HSE06 predicts that Bi1 Sb1 Se6 Sn3 (space group No. 149) (remark: doubtful: the cell and its end members may not have kept one structure) has an enthalpy of mixing ΔH_mix from the P3̄1m end members Sn₃Sb₂Se₆ and Sn₃Bi₂Se₆ of 0.951 meV/atom.